* diffusion of the B interstitial or interstitialcy in bulk diamond-cubic Si, charge 0: r²SCAN (remark: not checked against measurements) diffusion barrier 0.27 eV
* Re (space group P63/mmc), Ti migration by the vacancy mechanism, on Re's site, paired with a vacancy of Re: RPBE on r2SCAN geometries (remark: not checked against measurements) Em (3D) 1.57 eV, highest saddle-point energy for solute jumps, relative to the most stable solute–vacancy pair 0.24 eV, impurity–vacancy binding energy (positive if attractive) 0.22 eV